{"formula": "AlBe3PSe3(120) surface", "sg": "Pmc2_1", "xc": "DFT (r2SCAN)", "γ_surf [J/m²]": 0.49}
{"formula": "NiFe2(001) surface", "sg": "I4/mmm", "xc": "DFT (r2SCAN)", "γ_surf [J/m²]": 2.41}
{"formula": "YSiAsO6", "sg": "P312", "case": "(2-1-12) surface", "xc": "DFT (r2SCAN)", "γ_surf [J/m²]": 1.30}
{"formula": "InCd(101) surface", "sg": "P4/nmm", "xc": "r²SCAN+rVV10", "remark": "perhaps lowered by a distortion", "γ_surf [J/m²]": 0.57}
{"formula": "VHgO3(11-1) surface", "sg": "P-1", "xc": "DFT (r2SCAN)", "γ_surf [J/m²]": 0.41}
{"formula": "Be17Pd2(10-12) surface", "sg": "P-6m2", "xc": "DFT (r2SCAN)", "γ_surf [J/m²]": 1.91}
{"formula": "FeAl3O6", "sg": "R3", "case": "(0001) surface", "xc": "r²SCAN+U", "γ_surf [J/m²]": 1.60}
{"formula": "Nb19Ge5(0001) surface", "sg": "P-3", "xc": "DFT (r2SCAN)", "γ_surf [J/m²]": 2.14}